{"compound": "Ti₄GaGeN₂", "space_group": "#187", "method": "rev-vdW-DF2", "DOS within ~0.4 eV of E_F [states/eV per atom]": 0.506}
{"compound": "MgPd₄In₃", "space_group": "#139", "system": "neutral vacancy on the Mg sublattice (VMg), 32-atom cell", "method": "HISS", "DOS within ~0.4 eV of E_F [states/eV per atom]": 0.283}